amorphous SiO2 with 4.1 OH/nm², reaction O-H* + RuO4 → O-RuO3(OH)* at a full inhibitor layer of 1,2,4-triazole (bound by triazole + OH* → C2H2N3* + H2O; 3.4 per nm²), 1.45 nm² surface unit cell, gas-phase pressure of 10 Pa by transition-state theory on rev-vdW-DF2//r²SCAN+rVV10 (remark: not checked against measurements; an unconfirmed saddle; one patch of a glass that a learned potential made; the slab has a lower form; with estimated vibrations) => log10[k(250 °C)/s⁻¹] for the adsorbed precursor state reacting -2.7